First-principles data

* Pd₂PtCu (No. 65): r2SCAN ρ_calc 13.73 g cm⁻³, formation energy ΔE_cp relative to the most competing phases -12 meV per atom, E_coh 4.54 eV/atom, electronic density of states at the Fermi level N(E_F) 0.94 per eV per atom
* Sm₂Tl (No. 194): PBE (remark: 4f moments left out) net magnetization 0.2 Bohr magnetons per atom
* EuPdBi (No. 62): r2SCAN ρ_calc 10.23 g cm⁻³, formation energy ΔE_cp relative to the most competing phases -83 meV per atom, E_coh 3.73 eV/atom, electronic density of states at the Fermi level N(E_F) 0.79 per eV per atom
* YNiGe₂ (No. 63): r2SCAN ρ_calc 6.91 g cm⁻³, E_coh 4.88 eV/atom, electronic density of states at the Fermi level N(E_F) 0.396 per eV per atom
* TlTi₂SbO₆ (No. 146): HSE06 calculated band gap 3.0 eV
* BaAuTeF (No. 67): DD-r2SCANH with spin-orbit coupling calculated band gap 2.6 eV
* BaCd₂P₂ (No. 164): r2SCAN ρ_calc 5.47 g cm⁻³, formation energy ΔE_cp relative to the most competing phases -85 meV per atom, E_coh 2.95 eV/atom
* D019 Fe₃Ga: PBE net magnetization 1.7 Bohr magnetons per atom